Calculated properties

La₃AuS₆ (P1̄) was studied in HSE06 hybrid DFT, where its calculated smallest direct gap equals 1.843 eV.
Lu3LiAl2 (P4/mmm) was studied in DFT (PBEsol), where its formation energy equals -0.23 eV/atom.